compound & case & method & remark & result \\
\hline
bilayer of BiTeCl (Te-Bi-Cl from the bottom) with its upper layer shifted 1/6 of the cell's long diagonal from AbC CbA stacking & sites lettered from the bottom, anions in capitals, AbC AcB is at 1/3 & r²SCAN+rVV10 & not checked against measurements & E$_{tot}$ − E$_{tot}$(AbC AcB stacking) 54.53 meV per unit cell; vdW gap d$_{vdW}$ (atomic plane to atomic plane) 3.565 Å; change in electrostatic potential from the bottom vacuum to the top vacuum -1952.1 mV \\
bilayer of HfSSe (S-Hf-Se from the bottom) in AbC CbA stacking & sites lettered from the bottom, anions in capitals & r²SCAN+rVV10 & not checked against measurements & E$_{tot}$ − E$_{tot}$(AbC AcB stacking) 62.70 meV per unit cell; vdW gap d$_{vdW}$ (atomic plane to atomic plane) 3.663 Å; change in electrostatic potential from the bottom vacuum to the top vacuum -117.3 mV \\
antiparallel bilayer of CdI2-type ZnBr2 on SnSe2 midway between AbC AcB and AbC BaC stacking & sites lettered from the bottom, anions in capitals, strained to a common lattice & rev-vdW-DF2 & not checked against measurements; sensitive to the choice of valence shells & E$_{tot}$ − E$_{tot}$(AbC AcB stacking) 14.72 meV per unit cell; vdW gap d$_{vdW}$ (atomic plane to atomic plane) 3.301 Å \\
monolayer ZrSSe on monolayer SnSe$_{2}$, S-Zr-Se from the bottom, in AbC CbA stacking & sites lettered from the bottom, anions in capitals, strained to a common lattice & DFT (LDA) & not checked against measurements & E$_{tot}$ − E$_{tot}$(AbC AcB stacking) 51.37 meV per unit cell; vdW gap d$_{vdW}$ (atomic plane to atomic plane) 3.458 Å; change in electrostatic potential from the bottom vacuum to the top vacuum -190.8 mV \\
HfSSe/ZrS$_{2}$ heterobilayer (HfSSe on top, ordered S-Hf-Se from the bottom) at the midpoint between the AbC AcB and AbC BaC stackings & sites lettered from the bottom, anions in capitals, strained to a common lattice & optB86b-vdW & not checked against measurements; sensitive to the choice of valence shells & E$_{tot}$ − E$_{tot}$(AbC AcB stacking) 12.46 meV per unit cell; vdW gap d$_{vdW}$ (atomic plane to atomic plane) 3.094 Å \\